tetragonal Hf2RuGe2 (P4/mbm) was studied in HSE06, where its calculated bandgap energy equals 0.00 eV.
Th2NBiO (I-4m2) was studied in HSE06, where its calculated bandgap energy equals 0.87 eV.
The (110) surface of CoCu2Al2 (I4mm) (8.4 Å film) was studied in PBEsol+DMFT, where its calculated bandgap energy equals 0.00 eV.
Within LDA, orthorhombic TiRu3P2(010) (Pmc21) (6.8 Å film) is found to have a calculated bandgap energy of 0.00 eV.
Within PBEsol, the (100) surface of Cs2PtHgBr6 (I4/mmm) (7.8 Å film) is found to have a calculated bandgap energy of 1.47 eV.
tetragonal Cs2RuO2Cl4(100) (I4/mmm) (14.5 Å film) was studied in HSE06, where its calculated bandgap energy equals 2.99 eV.
Within HISS, cubic Cs2InCrI6 (Fm-3m) (remark: not the ground state) is found to have a calculated bandgap energy of 1.23 eV.
CsLi3Ta4S12 (Im-3) was studied in WC (remark: doubtful: the gap is so narrow that the bands may be crossed or inverted), where its calculated bandgap energy equals 0.13 eV.
Within TASK, monoclinic MnRu5 (P2/m) is found to have a calculated bandgap energy of 0.00 eV.
Within LDA, Mn2Pt6Ni (Fmmm) (remark: not the ground state) is found to have a calculated bandgap energy of 0.00 eV.
trigonal MgZn5Se4Te2(10-10) (P31m) (12.4 Å film) was studied in HSE06, where its calculated bandgap energy equals 2.84 eV.
Within r2SCAN, tetragonal Sc3Ni2Ga(110) (P4/mmm) (11.2 Å film) is found to have a calculated bandgap energy of 0.00 eV.